Calculated properties

r2SCAN run on Si [Fd-3m], interstitial Na at the 90° Shockley partial, Burgers vector 1/6⟨112⟩, line along ⟨110⟩, glide plane (111), core structure: glide set, with the double-period reconstruction, one defect per 15.4 Å of line finished: d_NN(Na), bulk, q = +1 = 2.51 Å, Löwdin atomic charge on Na in the bulk (q = +1) = 0.76 e